Calculated properties

crystal & system & theory & remark & silicon partial atomic charge (IAO scheme, ground state) [e] \\
\hline
SiO2/Si(001) interface at a compressive biaxial strain of 1.5% & Si atom (bonded to 3 O at 1.63 Å; 0.0 Å from the defect's centre; 3.3 Å into the amorphous SiO2 from the interface) at a Si dangling bond (backed by three O) (charge 0; spin moment 1 μB; 3.3 Å into the amorphous SiO2 from the interface) in a stack & HSE06 & one small model of the interface & 1.40 \\